{"compound": "Ta3Mo2Fe", "space_group": "P4/mmm, no. 123", "method": "r2SCAN meta-GGA", "remark": "without LO-TO splitting", "highest phonon wavenumber at q = 0 (without LO–TO splitting) [1/cm]": 257}
{"compound": "TiNiSi-type LaPdSn", "method": "r2SCAN meta-GGA", "formation energy per atom [eV atom⁻¹]": -0.98}
{"compound": "Hf2GeSiO8", "space_group": "C2, no. 5", "method": "r2SCAN meta-GGA", "calculated maximum gap around the Fermi energy [eV]": 5.203, "calculated HOMO-LUMO energy gap ΔEHL [eV]": 5.203}
{"compound": "CoNi4Al5 (100) surface", "space_group": "C2/m, no. 12", "system": "11.7-Å-thick slab", "method": "HSE06 hybrid DFT", "work function φ [eV]": 4.21}
{"compound": "MgCdZr6", "space_group": "Cmmm", "method": "OFR2", "volume per atom [Å³ per atom]": 21.8}
{"compound": "Ca3AlO", "space_group": "Pm-3m, no. 221", "method": "LDA+U", "volume per atom [Å³ per atom]": 21.1}
{"compound": "Mg2SnSiN4", "space_group": "I-42m, no. 121", "method": "PET-OMAD-S+D3(BJ) (machine-learned potential)", "formation energy per atom [eV atom⁻¹]": -0.92}
{"compound": "EuHg (110) surface", "space_group": "Pm-3m, no. 221", "system": "13.4-Å-thick slab", "method": "HSE06 hybrid DFT", "spin polarization near the Fermi level [%]": -3.89, "max. atomic spin moment ms [Bohr magnetons]": 7.052}
{"compound": "Ba2Cu3BiO6", "space_group": "P4/mmm, no. 123", "method": "MACE-MPA-0 (machine-learned potential)", "volume per atom [Å³ per atom]": 15.9}
{"compound": "HfPd2Si2", "space_group": "I4/mmm", "method": "PET-MAD-S 1.6 (machine-learned potential)", "remark": "without LO-TO splitting", "highest phonon wavenumber at q = 0 (without LO–TO splitting) [1/cm]": 580}
{"compound": "Y4ZnSe3", "space_group": "I4/mmm, no. 139", "system": "neutral Se vacancy defect (site 1 of 2), relative to the pure elements, supercell of 32 atoms", "method": "r²SCAN+SOC", "defect formation enthalpy ΔHf [eV]": 4.72}
{"compound": "In5Al2Sb7", "space_group": "P1, no. 1", "method": "AM05", "calculated HOMO-LUMO energy gap ΔEHL [eV]": 0.115}
{"compound": "WRh8", "system": "(110) surface slab, approx. thickness: 11 Å, orientation: {100} (parent cubic basis)", "method": "r2SCAN meta-GGA", "density of electronic states g(E) within roughly 0.2 eV on either side of the Fermi level [states/eV per atom]": 1.138}
{"compound": "Cr3HfTi2N6", "space_group": "P3m1, no. 156", "system": "neutral N vacancy defect (site 2 of 6), supercell size: 48 atoms", "method": "r²SCAN+rVV10", "density of electronic states g(E) within roughly 0.4 eV on either side of the Fermi level [states/eV per atom]": 0.308, "spin polarization near the Fermi level [%]": 1.77, "total spin magnetic moment of the cell [Bohr magnetons]": 30.98, "max. atomic spin moment ms [Bohr magnetons]": 2.555}
{"compound": "tetrataenite (NiFe)", "system": "Pd substituting for Fe, doped with 25% palladium", "method": "WC", "density of electronic states g(E) within roughly 0.4 eV on either side of the Fermi level [states/eV per atom]": 0.811, "spin polarization near the Fermi level [%]": -59.03, "total spin magnetic moment of the cell [Bohr magnetons]": 11.32, "max. atomic spin moment ms [Bohr magnetons]": 2.838}
{"compound": "Zr5Ga3", "space_group": "P63/mcm, no. 193", "system": "Ti substituting for Zr (8-fold site), sublattice concentration 1/20", "method": "HSE06 hybrid DFT", "density of electronic states g(E) within roughly 0.4 eV on either side of the Fermi level [states/eV per atom]": 0.646}
{"compound": "CsLiTiF6", "space_group": "P312", "method": "PET-MAD-S 1.6 (machine-learned potential)", "minimum optical phonon frequency ω_min at the Γ point (imaginary modes negative) [1/cm]": 49.86}
{"compound": "NpFe2Si2", "space_group": "I4/mmm", "system": "Ni substituting for Fe, 1 in 10", "method": "GGA-PBEsol", "density of electronic states g(E) within roughly 0.4 eV on either side of the Fermi level [states/eV per atom]": 1.758, "spin polarization near the Fermi level [%]": 62.38, "total spin magnetic moment of the cell [Bohr magnetons]": 14.56, "max. atomic spin moment ms [Bohr magnetons]": 3.092}
{"compound": "chalcopyrite CuGaSe2", "space_group": "I-42d, no. 122", "system": "neutral Ga self-interstitial, supercell size: 32 atoms", "method": "GGA-PBEsol", "largest displacement of a host atom [Å]": 1.784}
{"compound": "Sc3GaAl2N6", "space_group": "Pm, no. 6", "system": "neutral Sc-on-Al antisite defect (site 2 of 2), relative to the pure elements, supercell of 24 atoms", "method": "HSE06 hybrid DFT", "remark": "doubtful: it includes the strain energy of another functional's geometry", "defect formation enthalpy ΔHf [eV]": -1.60}
{"compound": "MgHgSe2", "space_group": "P1", "system": "Sb substituting for Hg (site 1 of 2), 1 in 8", "method": "HSE06 hybrid DFT", "calculated maximum gap around the Fermi energy [eV]": 1.212, "calculated HOMO-LUMO energy gap ΔEHL [eV]": 0.000}
{"compound": "K4Si2AsP3", "space_group": "Cm, no. 8", "method": "GGA-PBEsol", "effective mass of electrons [m₀]": 0.75}
{"compound": "D019 WIr3", "system": "Ta substituting for W, doped with 25% tantalum", "method": "LAK", "density of electronic states g(E) within roughly 0.4 eV on either side of the Fermi level [states/eV per atom]": 0.479}
{"compound": "Ca2Ni3GaSi4", "space_group": "C222, no. 21", "method": "rev-vdW-DF2", "density of electronic states g(E) within roughly 0.4 eV on either side of the Fermi level [states/eV per atom]": 0.403}